Calculated properties

InSn5Te4 [I4/mmm] by r²SCAN -> shear modulus 15 GPa, Young's modulus 41 GPa
rhombohedral AlZnAsS [R3m], temperature: 300, grain: 20 by r²SCAN -> lattice thermal conductivity along c at 300 K by the Boltzmann equation in r2SCAN 17.27 W/(m K)
Lu4Be3O9 [Pnn2] by r2SCAN0 -> formation energy -3.41 eV per atom
cubic Ti₂MnO₄ [Fd3̄m] by r²SCAN -> least plasma energy over polarisations 1.48 eV, ratio of the second-greatest to the greatest of the three principal plasma energies 1, share of sunlight that a flat surface absorbs 72 %, transmittance of daylight through a film 200 nm thick 10 %, plasmonic quality −ε1/ε2 at 555 nm 0.00, reflectance at 555 nm 16 %
hexagonal BeZr₂BN [P6₃/mmc] by r²SCAN -> bulk modulus 213 GPa
monoclinic AlSrLiSb₂ [P2/m] by r²SCAN -> bulk modulus 40 GPa
orthorhombic CoO₂ [Pnma] by r²SCAN -> mean linear thermal expansion at 300 K in the full quasi-harmonic approximation by r2SCAN 6.0 10⁻⁶/K, share of the positive part of the expansion at 300 K that modes with a negative Grüneisen parameter cancel, by r2SCAN 0.00 %, mismatch of the mean linear thermal expansion from 300 to 1000 K with 11 × 10⁻⁶/K by r2SCAN 2.9 10⁻⁶/K
tetragonal Cu₄AgYO₈ [I4̄] by r²SCAN -> net magnetic moment 0.00 μB per atom